At the harmonic transition-state theory on rev-vdW-DF2 level, formation of cyclo[C(CHO)CHCHCHCH]* and H* from cyclo[C(CH$_2$O)CHCHCHCH]* on the Ir(100) facet (remark: this method missed its lab check on barriers) shows a log10 of the forward rate constant in s⁻¹ (200 °C) of 7.6, a log10 of the forward rate constant in s⁻¹ (300 °C) of 8.6, a log10 of the forward rate constant in s⁻¹ (400 °C) of 9.3 and a log10 of the backward rate constant in s⁻¹ (300 °C, per site at unit coverages) of 6.3.
At the HSE06 ΔSCF on r²SCAN+rVV10 geometries level, an N atom (bonded to 2 C and Si, and to Hf of the surface; one of 2 alike) of intact adsorbed SiH2(NEt2)2 on monoclinic HfO$_2$($\bar{1}$11) hydroxylated to 2.3 bridged and 2.3 terminal OH groups/nm² (surface concentration Γ = 0.57 nm⁻²) (remark: not checked against measurements) shows a core-level N 1s binding-energy shift (relative to N bonded to 2 C and Si in gaseous SiH2(NEt2)2) of -0.68 eV.
According to G0W0@ωB97X-D3(BJ)//ωB97X-D3(BJ), gaseous SnHF (name: fluorohydridotin) (remark: not checked against measurements) has a binding energy of occupied level 2 (counted from the highest, with levels of like energy grouped) of 13.2 eV, a binding energy of occupied level 3 (counted from the highest, with levels of like energy grouped) of 13.7 eV, a binding energy of occupied level 4 (counted from the highest, with levels of like energy grouped) of 13.9 eV, a binding energy of occupied level 5 (counted from the highest, with levels of like energy grouped) of 16.5 eV and a binding energy of occupied level 6 (counted from the highest, with levels of like energy grouped) of 34.6 eV.
At the DFT (r2SCAN) level, vacancy-assisted Os migration in cobalt silicide (CoSi$_2$) in #225 (substitutional on the Co site, paired with V_Co) shows a Bader charge of Os (in the lowest state) of -1.97 e, a magnetic moment of Os (in the lowest state) of 0 μB, a relaxation volume (in the lowest state) of 2.4 Å³ and a shortest Os-Si distance (in the lowest state) of 2.34 Å.
At the harmonic transition-state theory on rev-vdW-DF2 level, the reaction AlCpI2* → AlI2* + (Cp)* on Al/Cu-terminated η2-CuAl(001) (axes b < c < a) (remark: this method missed its lab check on barriers) shows a log10 of the backward rate constant in s⁻¹ (300 °C, per site at unit coverages) of 4.9 and a log10 of the reaction probability per collision from the gas (300 °C) of 0.0.
According to ωB97M-V/SMD//B3LYP-D4, INT3 of HF$_2$⁻ attack on the In-O bond of the InF$_2$(H$_2$O)-OIn(OH)$_2$(H$_2$O) cluster model of In$_2$O$_3$ in aqueous solution (3 further explicit waters, etchant at 1 mol/L, a path on which the metal first binds the new group; at this point: with the bond whole and a new group other than water on the metal) has a In-O Wiberg bond order (bond to the leaving group) of 0.21, an intrinsic atomic orbital charge on the central In of 1.65 e and an intrinsic atomic orbital charge on the leaving O of -0.71 e.
At the r²SCAN+rVV10 level, Be-substituted m-phase ZrO$_2$ (P21/c) with a Be cation fraction of 3.12% and a compensating O-vacancy fraction of 1.56% (ε$_{xx}$ = ε$_{yy}$ = 0% referred to the polar phase's (001) plane, this phase's own lowest-energy orientation, one SQS realization, Zr$_{31}$BeO$_{63}$) (remark: not checked against measurements) shows an energy relative to the polar Pca21 film of -38.8 meV per formula unit.
According to DFT (LDA), V- and N-doped o-HfO$_2$ (Pca2₁), V on 12.5% of cation sites and N on 6.25% of anion sites (no applied stress, random alloy modelled by one Hf$_{28}$V$_4$O$_{60}$N$_4$ SQS, single-domain, axis convention: 1 the longest axis, 3 parallel to P on the fluorite-referenced branch) (remark: not checked against measurements) has an elastic constant C11 of 227 GPa, an elastic constant C22 of 352 GPa, an elastic constant C33 of 366 GPa, an elastic constant C23 of 115 GPa, an elastic constant C13 of 68 GPa and an elastic constant C12 of 76 GPa.
At the r²SCAN-D4//ωB97X-D3(BJ) level, the gas-phase dissociative electron attachment e⁻ + Co(CO)2(NO)(SMe2) → Co(CO)2(NO)⁻ + Me2S (remark: not checked against measurements) shows a thermochemical threshold energy at 0 K of -0.65 eV.
At the HISS level, the $\mathrm{As_{O}}$ defect in monoclinic ZrO$_2$ (O site in a shell of 4 Zr, mean radius 2.21 Å, charge states +4 and +3 with net moments of 1 μB and 0 μB respectively) (remark: it has rearranged away from the named sites; one charge is never the lowest (negative U); such values missed their lab check) shows a vertical emission energy if radiative (electron capture at charge +4) of 3.04 eV and a vertical photoionization energy (electron release from charge +3) of 4.93 eV.
According to DFT (r2SCAN), an In atom (bonded to 5 O; 3.30 Å from the defect) at an O vacancy (charge +2; the missing O was bonded to 3 In; nearest metals In at 1.8 Å, In at 2.4 Å, In at 2.5 Å, In at 3.2 Å and In at 3.3 Å) in amorphous indium gallium zinc oxide with an atomic ratio of In:Ga:Zn = 10:1:1 (remark: not checked against measurements; a learned potential made the glass; without the cell's charged background, about 0.2 eV higher per unit of positive charge; with the core hole its sign may differ) has an initial-state In 1s binding-energy shift (relative to its element's mean in the defect-free film) of 0.25 eV and an initial-state In 1s binding-energy shift (relative to the same atom without the defect) of 0.17 eV.
According to r²SCAN on HSE06 geometries, a nearest-neighbor $\mathrm{Al_{Ga}}$–$\mathrm{Zn_{Ga}}$ pair in beta-Ga$_2$O$_3$ in #12 (charge 0, spin 1/2, on the Ga site with 4 O at a mean 1.84 Å and the Ga site with 6 O at a mean 2.00 Å, about C1 symmetry, nucleus: O with 3 Ga at 1.86 to 2.00 Å, 2.45 Å from the atom with the most spin) has a quadrupole coupling eQVzz/h of ¹⁷O of 1.76 MHz and a net spin on the atom (in its Voronoi cell) of 0.210 electrons.
At the r²SCAN molecular dynamics level, one impact of a neutral 50 eV Ar atom on adsorbate-free Mo(110) (angle to normal: 75°, impact parameters: 1.83 Å and 1.43 Å (two top-layer Mo atoms), slab temperature: 0 K, depth origin: topmost host atom, positive downward) (remark: one trajectory, not a mean) shows a kinetic energy of the slab (at 0.8 fs) of 0.00 eV, a kinetic energy of the slab (at 5 fs) of 0.00 eV, a kinetic energy of the slab (at 9.2 fs) of 0.00 eV, a kinetic energy of the slab (at 13.4 fs) of 0.00 eV, a kinetic energy of the slab (at 17.6 fs) of 0.00 eV and a kinetic energy of the slab (at 21.8 fs) of 0.00 eV.
At the DFT (r2SCAN) level, GaSb (F-43m) with Si on 3.12% of the Sb sites (5.5×10²⁰ cm⁻³) (periodic array of neutral dopants, at the undoped r2SCAN+rVV10 lattice, no spin-orbit coupling) (remark: the same calculation in HSE06 missed its lab check) shows a rise of the absorption edge (undoped host with as many holes in rigid bands) of 0.487 eV, an optical effective mass (undoped host with as many holes in rigid bands) of 0.320 m_e and a unscreened plasma energy (undoped host with as many holes in rigid bands) of 1.54 eV.
According to PBE0-D3(BJ)/SMD//B3LYP-D4, the conversion of Cl$_2$ and SiH$_2$(GeH$_3$)$_2$ to SiH$_2$Cl(GeH$_3$) and GeH$_3$Cl in an aqueous medium (pure water as a continuum only, non-dissociated solutes at 1 mol/L) (remark: checked against only a few measurements) has a Gibbs energy of reaction at 25 °C of -316.6 kJ/mol.
At the HSE06 ΔSCF on r²SCAN+rVV10 geometries level, a Cl atom (in Cl4Ta; bonded to Ta; accepting an H bond from O; one of 3 alike) of the adsorbed product of the step O-H* + TaCl5 → O-TaCl4* + HCl on α-cristobalite SiO$_2$(101) slab with single (Q3) silanols at a coverage of 4.9 nm⁻² (surface concentration Γ = 0.61 nm⁻²) (remark: not checked against measurements; the product may have lower forms) shows a core-level Cl 2p3/2 binding-energy shift (relative to Cl bonded to Ta in gaseous TaCl5, a mean over 5 such atoms) of -1.21 eV.
At the transition-state theory with Eckart tunneling on CCSD(T)//ωB97X-D3(BJ) level, gas-phase CH$_4$ activation by IrCl(CO)$_3$ through oxidative addition to yield IrH(CH$_3$)Cl(CO)$_3$ (remark: the same calculation in ωB97M-V missed its lab check on rates; may be far slower at low pressure; its basis overbinds saddles with such heavy atoms, so the barrier is probably too low) shows a log10 of the rate constant in cm³ molecule⁻¹ s⁻¹ (100 °C, high-pressure limit) of -32.7, a log10 of the rate constant in cm³ molecule⁻¹ s⁻¹ (200 °C, high-pressure limit) of -28.5, a log10 of the rate constant in cm³ molecule⁻¹ s⁻¹ (300 °C, high-pressure limit) of -25.7 and a log10 of the rate constant in cm³ molecule⁻¹ s⁻¹ (400 °C, high-pressure limit) of -23.6.
According to DD-PBE0 on r²SCAN geometries, an extra Ga atom in amorphous SiO$_2$ with one OH group per six Si (+3 charge state, Fermi level at the middle of the gap, averaged over supercells using the most stable site in each) (remark: not checked against measurements; the glass is a bond-switching model) has a solution energy (against a free Ga atom) of 0.98 eV.
At the r²SCAN ΔSCF on r²SCAN+rVV10 geometries level, a C atom (bonded to H and 2 C, and to Al of the surface) of intact adsorbed phenol on clean RuAl(110) (surface concentration Γ = 1.00 nm⁻²) (remark: its lab check passed, but had no case like this) shows a core-level C 1s binding energy (from the Fermi level, calibrated to one measured line) of 284.29 eV.
At the HSE06 on r²SCAN+rVV10 geometries level, monoclinic HfO$_2$, space group P21/c, with Ce substituted on 6.25% of the cation sublattice (ε$_{xx}$ = ε$_{yy}$ = +3% referred to the polar phase's (001) plane, this phase's own lowest-energy orientation, one SQS realization, Hf$_{30}$Ce$_2$O$_{64}$) (remark: not checked against measurements) shows an energy relative to the polar Pca21 film of -114.1 meV per formula unit.
At the hybrid DFT (HSE06) level, Co on Al's site in Al4Sb3As in P-43m (an ordered alloy) shows a distance from the Co atom to its nearest neighbour, As (charge 0) of 2.43 Å, a displacement of the Co atom from the lattice site (charge 0) of 0.09 Å, a distance from the Co atom to its nearest neighbour, As (charge -1) of 2.46 Å and a displacement of the Co atom from the lattice site (charge -1) of 0.05 Å.
At the HSE06 ΔSCF on r²SCAN geometries level, an In atom (with a share of the trapped electrons; neighbours O at 2.08, 2.09 and 2.28 Å; nearest metal Zn at 2.60 Å; 2.93 Å from the defect) at interstitial H (charge -1; as a hydroxyl; nearest metals Zn at 2.4 Å, In at 2.8 Å, In at 2.9 Å, In at 3.0 Å and In at 3.1 Å) in amorphous oxide of In and Zn in the atomic ratio 2:1 (remark: not checked against measurements; a learned potential made the glass; metals trap two of the electrons, and in HSE06 such forms are almost never as stable as charge +1; without the cell's charged background, about 0.2 eV higher per unit of positive charge) shows a core-level In 3d binding-energy shift (relative to its element's mean in the defect-free film) of -0.17 eV.
According to HISS, an O vacancy in the interfacial region of orthorhombic HfO$_2$(100) on amorphous SiO$_2$ (a-SiO$_2$ side, 0.6 Å from interface 1, local coordination 1 Hf + 1 Si) (remark: one site in one model; the same calculation in HSE06 missed its lab check) has a transition level above valence band of orthorhombic HfO2 (+2/0) of 4.15 eV.
According to DFT (r2SCAN), Bi in solid solution in Ti in #194 (remark: this method missed its lab check on differences between solutes) has an equilibrium activation energy of diffusion by vacancies, from its most stable site of 2.57 eV.
According to r²SCAN+rVV10, the etch step COF2(g) → COF (on 1 O and 1 Ti) + F (on 1 Ti) (COF2 breaking its C-F bond) on bare anatase TiO$_2$(001) surface (A = 1.28 nm² per surface cell) (remark: the path starts from an adduct; the saddle covers only a later part of the step; the surface is metastable, as it has a lower form) has a zero-point correction to the activation barrier (from the adsorbed state) of -0.02 eV.
According to LAK on r²SCAN geometries, an O atom (neighbours Ga at 1.81 Å (which has 4 O), Ga at 1.85 Å (4 O), Ga at 2.17 Å (4 O); 2.59 Å from the defect) at an O vacancy with one H 2.6 Å away (charge -1; as H on metal; the missing O was bonded to 3 Ga; the metals nearest to the vacant site are Ga at 1.4 Å, Ga at 1.6 Å, Ga at 2.2 Å, Ga at 3.4 Å and Zn at 3.4 Å) in amorphous oxide of Ga and Zn in the atomic ratio 2:1 (remark: such values missed their lab check; a learned potential made the glass; metals trap two of the electrons) has a quadrupole coupling C_Q of ¹⁷O of -5.26 MHz and a field-gradient asymmetry η of 0.85.
At the r²SCAN ΔSCF on r²SCAN+rVV10 geometries level, a surface Si atom (bonded to 3 N, and to S of the adsorbate; 0.2 Å above the adsorbate-free surface's top heavy atom) beside intact adsorbed H2S on bare β-Si3N4(10-10) (coverage 0.76 per nm²) (remark: its lab check passed, but had no case like this) shows a core-level Si 2p3/2 binding energy (from the vacuum level of the adsorbate-free surface, calibrated to one measured line) of 108.20 eV, a core-level Si 2p3/2 binding-energy shift (relative to the substrate's own line) of 0.81 eV, an initial-state part of the Si 2p3/2 shift (relative to the substrate's own line) of 0.77 eV and a final-state (screening) part of the Si 2p3/2 shift (relative to the substrate's own line) of 0.04 eV.
According to r²SCAN-D4/SMD//B3LYP-D4, OH⁻ attack on a SiF$_3$-NHCH$_3$ cluster representing SiCN with Si–N bond rupture in aqueous medium (with 3 extra explicit water molecules and 1 M etchant, via an associative route) (remark: this method missed its lab check; ωB97M-V's Si-N barriers are far below those from measured etch rates) has a Gibbs energy barrier at 25 °C (largest rise from the reactants or any minimum reached first) of 33.4 kJ/mol and a log10 of the Eyring rate per bond in s⁻¹ (25 °C, 1 mol/L of etchant) of 6.9.
At the RPBE//r²SCAN+rVV10 level, the etch step (*Si)SiF3 + Cl(g) → *Si• + SiClF3(g) (Cl• breaking the last Si-Si back bond; once the site has reacted with 2 F2) on Si(100)-(2×1):F with one F on each dimer atom (A = 1.18 nm² per surface cell) (remark: r2SCAN+rVV10 missed its lab check on barriers; a barrierless path may exist; semilocal DFT tends to lower or remove radicals' barriers) shows an activation barrier (from the adsorbed state) of 0.17 eV.
According to r²SCAN+rVV10, wurtzite AlN with Mg on 18.8% of the cation sites and compensating vacancies on 6.25% of the N sites (stress-free, one quasi-random Al39Mg9N45 cell, uniform polarization reversal through the layered hexagonal structure) (remark: this method missed its lab check; real films switch at far lower fields) has an intrinsic coercive field from the path's steepest slope (forward) of 17.5 MV/cm and an intrinsic coercive field from the path's steepest slope (backward) of 17.9 MV/cm.
At the r²SCAN+rVV10 level, the reaction CCl4(g) → CCl3* + Cl* (dissociative adsorption; CCl3 goes to the As atom and Cl to the Ga atom) at two bonded surface atoms (bare Ga and bare As) on bare GaAs(110) surface (lateral cell area of 1.35 nm²) (remark: not checked against measurements) shows an adsorption energy before reaction (negative if bound) of -0.45 eV and a reaction energy (from the separated reactants to the product) of -2.12 eV.
According to r²SCAN molecular dynamics, the recoil ejection of WO from the surface of clean W(110) surface after addition of 3.5 O/nm² (outward-normal kick to the whole WO group incl. shared ligands, 10 W-W and 2 O-W bonds to the surface, W 1.15 Å below the highest atom, 0.85 nm² cell, 0 K, single trajectory at 11.77 eV recoil, departing fragment = kicked atoms plus ligands still attached, minus any that broke away) has a force pulling the departing fragment back (at 195.16 fs) of 2.04 eV/Å, a force pulling the departing fragment back (at 267.15 fs) of 1.93 eV/Å and a force pulling the departing fragment back (at 363.15 fs) of 0.81 eV/Å.